Computed values

At the r2SCAN+rVV10 level, BiOBr(001) covered by KMgF3(100) shows a W_sep of 0.321 J m-2, a shortest nearest-neighbour distance across the interface of 2.94 Å and an interface dipole of 0.516 eV.

According to r2SCAN+rVV10, ZnTe(100) covered by Cr(100), fit 2 (remark: this method failed a lab check: work of separation) has a W_sep of 1.38 J m-2.

At the r2SCAN+rVV10 level, monoclinic BiVO4(11-1) covered by AlN(10-10), fit 4 shows a W_sep of 1.64 J m-2, a shortest nearest-neighbour distance across the interface of 1.81 Å and an interface dipole of 0.689 eV.

At the r2SCAN+rVV10 level, CaO(100) covered by Lu(10-10) (remark: this method failed a lab check: work of separation) shows a W_sep of 1.28 J m-2.

At the r2SCAN+rVV10 level, FeNi(101) covered by TiGe2(010) shows a W_sep of 3.18 J m-2, a shortest nearest-neighbour distance across the interface of 2.35 Å and a V_CPD of -0.374 eV.

According to r2SCAN+rVV10, Fm-3m SrS(100) on P4/nmm BaHfN2(001), fit 2 has a W_sep of 0.394 J m-2, a shortest nearest-neighbour distance across the interface of 2.88 Å and an interface dipole of 0.367 eV.

According to r2SCAN+rVV10, ZrPtGe(001) covered by TaS2(0001) has a W_sep of 1.39 J m-2, a shortest nearest-neighbour distance across the interface of 2.36 Å and a V_CPD of 1.64 eV.

According to r2SCAN+rVV10, SiC2N4(110) covered by Al(110) (remark: this method failed a lab check: work of separation) has a W_sep of 0.174 J m-2.

At the r2SCAN+rVV10 level, InSiTe3(0001) covered by ThO2(111) shows a W_sep of 0.434 J m-2, a shortest nearest-neighbour distance across the interface of 3.56 Å and an interface dipole of 0.198 eV.

At the r2SCAN+rVV10 level, LiC(101) covered by cubic ZnS(110) shows a W_sep of 0.580 J m-2, a shortest nearest-neighbour distance across the interface of 2.02 Å and an interface dipole of 1.80 eV.

According to r2SCAN+rVV10, Ni(111) on LiF(001) (rock salt structure) (remark: this method failed a lab check: a work of adhesion's change between two substrates) has a W_sep of 0.400 J m-2, a work of adhesion Wad (at most 2γ_metal) of 0.404 J m-2 and an equilibrium contact angle of 147 degrees.

According to r2SCAN+rVV10, RbI(100) covered by BaO(100) has a W_sep of 0.238 J m-2, a shortest nearest-neighbour distance across the interface of 3.04 Å and an interface dipole of -0.0305 eV.

At the r2SCAN+rVV10 level, Fm-3m Co2FeAl(111) on P63mc CdBr2(0001) [4H polytype] (remark: this method failed a lab check: work of separation) shows a W_sep of 0.564 J m-2.

According to r2SCAN+rVV10, CaF2(111) covered by CdCl2(0001) has a W_sep of 0.295 J m-2, a shortest nearest-neighbour distance across the interface of 3.20 Å and an interface dipole of -0.171 eV.

According to r2SCAN+rVV10, CaCd2Sb2(10-11) covered by KBr(100) has a W_sep of 0.334 J m-2, a shortest nearest-neighbour distance across the interface of 3.02 Å and an interface dipole of -1.26 eV.

According to r2SCAN+rVV10, LiF(100) covered by La2O2Se(01-11) has a W_sep of 0.378 J m-2, a shortest nearest-neighbour distance across the interface of 1.99 Å and an interface dipole of 0.442 eV.